Simulation summary

tetragonal Al6As5Sb in P-4m2, Te replacing As (Te_As) (site 3 of 3), substitution level 1/20 by TM (remark: doubtful: it includes the strain energy of another functional's geometry) → substitution energy 1.09 eV
rhombohedral HfPt2S6 in R-3 by HSE06+D3(BJ) → calculated widest gap near the Fermi level 2.191 eV, calculated gap between filled and empty levels 2.191 eV
rhombohedral SnGe4S2Se3 in R3m, (11-20) slab, t_film = 7.8 Å by DFT-PBEsol (remark: doubtful: the cells may differ in a second way, such as a distortion that only some of them made, so their differences needn't come from the stated change) → electron affinity 4.04 eV
cubic Nb in Im-3m, Pd at a substitutional site (Pd_Nb), substitution level 1/32 by DFT-PBEsol → density of states within about 0.4 eV of the Fermi level 1.303 states/eV per atom
orthorhombic Pd3CuZn in Cmcm, (110) slab, t_film = 7.9 Å by DFT-PBEsol (remark: doubtful) → density of states within about 0.2 eV of the Fermi level 0.600 states/eV per atom
Y2RuNi3P4 in P-4m2, As substituting for P (site 2 of 3), 1 in 16 by hybrid DFT (HSE06) → density of states within about 0.4 eV of the Fermi level 0.295 states/eV per atom
L12 TaRh3 in Pm-3m, (111) surface, 11.1 Å film by optPBE-vdW → density of states within about 0.2 eV of the Fermi level 0.839 states/eV per atom
rhombohedral GaAl6P4As3 in R3m, neutral missing Al atom (V_Al) (site 3 of 6), relative to the pure elements, supercell of 42 atoms by DFT (r2SCAN) → formation energy 5.40 eV